Computed values

hexagonal LuMn3CoB in P6/mmm by r²SCAN → magnetic moment 1.66 Bohr magnetons per atom